Computed values

crystal	space group	case	theory	remark	result
baddeleyite-type hafnia	-	pair made of an aluminum dopant on a hafnium site and a calcium dopant on a hafnium site	DFT (r2SCAN)	the host may rearrange around Al_Hf–Ca_Hf(0); the host may rearrange around Al_Hf–Ca_Hf(-1)	transition level above valence band (0/-1) 0.05 eV
c-boron nitride	-	pair made of a magnesium dopant on a boron site and hydrogen at an interstitial site	PBE0	-	transition level above valence band (+1/0) 0.35 eV; transition level above valence band (0/-2) 5.17 eV
monoclinic ordered Hf0.5Zr0.5O2	Pc	pair made of a strontium dopant on a hafnium site and a strontium dopant on a hafnium site, an ordered alloy	PBE0	the host may rearrange around Sr_Hf–Sr_Hf(0)	transition level above valence band (0/-2) 1.79 eV
orthorhombic LiZn(CO3)(OH)	Pmn21	antisite lithium on the zinc sublattice	r²SCAN with HSE06 band edges	further charges may be stable	transition level above valence band (0/-1) 2.16 eV; transition level below conduction band (0/-1) 3.77 eV
β-calcium nitride	-	calcium vacancy	hybrid DFT (HSE06)	-	transition level above valence band (+4/+3) 0.10 eV; transition level below conduction band (+4/+3) 1.62 eV
rhombohedral perovskite lanthanum gallate	-	antisite gallium on the lanthanum sublattice	r²SCAN with HSE06 band edges	-	transition level above valence band (+1/0) 0.98 eV; transition level below conduction band (+1/0) 4.49 eV; transition level above valence band (0/-2) 3.36 eV; transition level below conduction band (0/-2) 2.11 eV
HoAsO4	I41/amd	Cl on O's site	hybrid DFT (HSE06)	4f levels left out	transition level above valence band (+1/-1) 3.63 eV; transition level below conduction band (+1/-1) 2.44 eV
monoclinic ordered CdGeAs1.5P0.5	C2	cadmium vacancy	r²SCAN+rVV10 with HSE06 band edges	further charges may be stable	transition level above valence band (0/-2) 0.08 eV; transition level below conduction band (0/-2) 0.74 eV
orthorhombic As1 Ba1 Ca1 Mg1 P1	Cmc21	lithium dopant on a magnesium site	r²SCAN+rVV10 with HSE06 band edges	-	transition level above valence band (0/-1) 0.02 eV; transition level below conduction band (0/-1) 1.29 eV
rhombohedral ordered Mg0.8Zn0.2Se	R3m	antisite zinc on the selenium sublattice, site 3a at 0 0 0.95	DD-RSH-CAM	further charges may be stable	transition level above valence band (+2/0) 2.82 eV; transition level below conduction band (+2/0) 1.18 eV; transition level above valence band (0/-1) 3.80 eV; transition level below conduction band (0/-1) 0.21 eV
β-gallium(III) oxide	C2/m	cadmium dopant on a gallium site, site 4i at 0.34 0 0.19	DD-RSH-CAM	-	transition level above valence band (0/-1) 2.17 eV; transition level below conduction band (0/-1) 3.56 eV
CaMg2N2	P-3m1	interstitial H	r²SCAN with HSE06 band edges	further charges may be stable	transition level above valence band (+1/-1) 2.38 eV; transition level below conduction band (+1/-1) 0.87 eV
tetragonal ordered Hf0.5Ti0.5O2	I41/a	hydrogen at an interstitial site	hybrid DFT (HSE06)	-	transition level above valence band (+1/0) 3.77 eV; transition level below conduction band (+1/0) 1.19 eV; transition level above valence band (0/-1) 4.61 eV; transition level below conduction band (0/-1) 0.35 eV
cubic Be1 Se4 Zn3	P-43m	lithium dopant on a zinc site	r²SCAN with HSE06 band edges	further charges may be stable	transition level above valence band (0/-1) 0.24 eV; transition level below conduction band (0/-1) 2.75 eV
tetragonal Bi1 In2 Se4	P4/nnc	iodine dopant on a selenium site	r²SCAN+rVV10 with HSE06 band edges	further charges may be stable	transition level above valence band (+1/-1) 1.84 eV; transition level below conduction band (+1/-1) 0.46 eV
tetragonal diindium tritelluride	I41md	antimony dopant on a tellurium site, site 8b at 0 0.24 0.23	hybrid DFT (HSE06)	-	transition level above valence band (+1/0) 0.55 eV; transition level below conduction band (+1/0) 1.36 eV; transition level above valence band (0/-1) 0.56 eV; transition level below conduction band (0/-1) 1.36 eV
trigonal ordered Mg0.5Cd0.5Te	P3m1	lithium dopant on a cadmium site	r²SCAN+rVV10 with HSE06 band edges	further charges may be stable	transition level above valence band (0/-1) 0.23 eV; transition level below conduction band (0/-1) 1.99 eV
hexagonal ordered W0.875Mo0.125Se2	P-6m2	antisite selenium on the molybdenum sublattice	hybrid DFT (HSE06)	-	transition level above valence band (+1/0) 0.08 eV; transition level below conduction band (+1/0) 1.40 eV; transition level above valence band (0/-1) 0.94 eV; transition level below conduction band (0/-1) 0.54 eV
orthorhombic ordered ZnTe0.8S0.2	Imm2	aluminum dopant on a zinc site, site 4d at 0 0.41 0.05	hybrid DFT (HSE06)	-	transition level above valence band (+1/-1) 1.80 eV; transition level below conduction band (+1/-1) 0.16 eV
Li2CdSiS4	Pmn21	Li vacancy	hybrid DFT (HSE06)	further charges may be stable	transition level above valence band (+1/-1) 0.94 eV; transition level below conduction band (+1/-1) 2.92 eV
orthorhombic O14 P5 Sb1	Pnma	oxygen vacancy, site 8d at 0.12 0.5 0.68	r²SCAN with HSE06 band edges	further charges may be stable	transition level above valence band (+2/0) 2.92 eV; transition level below conduction band (+2/0) 3.41 eV; transition level above valence band (0/-2) 3.94 eV; transition level below conduction band (0/-2) 2.38 eV
wolframite-type ScNbO4	P2/c	interstitial H	hybrid DFT (HSE06)	further charges may be stable	transition level above valence band (+1/0) 4.39 eV; transition level below conduction band (+1/0) 0.81 eV
β-zirconium nitride bromide	-	antisite nitrogen on the bromine sublattice	r²SCAN+rVV10 with HSE06 band edges	-	transition level above valence band (+2/+1) 0.54 eV; transition level below conduction band (+2/+1) 1.82 eV
AlICl6	P21	Be on Al's site	r²SCAN+rVV10 with HSE06 band edges	further charges may be stable	transition level above valence band (0/-1) 1.75 eV; transition level below conduction band (0/-1) 1.67 eV